compound  space group  case  functional  remark  result
Ag2BeSnS4 (silver beryllium tin sulfide)  I-4  Sr_Ag, site at 0 0 0, multiplicity 2, Wyckoff letter a  HSE06  further charges may be stable  E(+/−) - E_VBM 1.97 eV; E_CBM - E(+/−) 0.11 eV
intermetallic Sc2CuAu  Fm-3m  (111) face, outermost layer half a layer of Cu, subsurface Sc  r2SCAN  -  E_surf 1.39 J m-2
Ba2MgBi2  Cmc21  C on Bi's site, site 4a at 0 0.17 0.73  r²SCAN+rVV10 with HSE06 band edges  -  zero-phonon energy for electron capture at a centre of charge 0 0.48 eV; Franck–Condon shift for electron capture at charge 0 0.40 eV; ⟨ħω⟩ (e⁻ capture, initial q = 0) 16 meV; lower bound to the Huang-Rhys S factor for electron capture at a centre in charge state 0 25.4; classical barrier height Eb for radiationless electron capture at defect charge 0 0.00 eV
stannite-type Ag2FeSnS4  -  (001) face, outermost layer half a layer of Ag, subsurface 2 S, pattern: 2 of 2 that end so  r2SCAN  -  mean tensile surface stress (τ11 + τ22)/2 -0.3 N/m